compound; case; theory; remark; lowest-magnitude ⁵⁵Mn principal HFCC A_ii [MHz]; principal value of A(⁵⁵Mn) with the second-largest magnitude [MHz]; strongest principal component of the manganese-55 hyperfine interaction [MHz]; core contribution to the isotropic hyperfine coupling A_iso(⁵⁵Mn) [MHz]
elemental silicon-I; Mn interstitial, charge 0, spin 3/2, about C3v symmetry, nucleus: Mn with 10 Si at 2.42 to 2.79 Å, part of the defect and with the most spin; hybrid DFT (HSE06); "transition-metal guests' couplings missed their lab check; the orbital term is left out, and may be large"; -127; -152; -152; -290